Calculated properties

1. ZnTeO4 (space group P2/c), biaxially strained by +1.2% in the (010) plane: r2SCAN+D3(BJ)-ATM+SOC V/N 11.2 Å3/atom
2. ThTeF2 (space group Pmmn): r²SCAN V/N 19.5 Å3/atom
3. VHf3N4 (space group P-6m2): r2SCAN-L V/N 10.9 Å3/atom
4. AlInCaS4 (space group Cmcm): r2SCAN+rVV10 V/N 23.9 Å3/atom
5. Ni2RuPtSi2 (space group P4mm): HSE V/N 12.2 Å3/atom
6. IrMoVTi (space group F-43m): LDA V/N 13.9 Å3/atom
7. Re9CN2 (space group P-62m): GGA-PBEsol V/N 12.1 Å3/atom
8. PtY2Te (space group R3m): OFR2 V/N 26.6 Å3/atom